Calculations on the chlorine-carbon pair (Cl_O–C_Al) in α-aluminium oxide (charge +1, C1 symmetry, local vibrational mode: the highest of 3, mainly a stretch of O-C) with RPBE at r2SCAN's lattice (remark: its lab check passed, but had no case like this) yield a harmonic wavenumber of 1137 cm-1.
Calculations on the gas-phase ion-pair formation e⁻ + SeMe(NHtBu) → Se(NHtBu)⁺ + CH3⁻ + e⁻ with r2SCAN-D4//ωB97X-D3(BJ) (remark: not checked against measurements) yield a thermochemical threshold energy at 0 K of 9.92 eV.